Computed values

| Formula | Functional | Computed E_gap [eV] | experiment |
|---|---|---|---|
| 2H-gallium(III) arsenide | DFT-HSE06 | 1.28 | GaAs (phase not stated): band gap 1.43 eV (low-temperature grown) |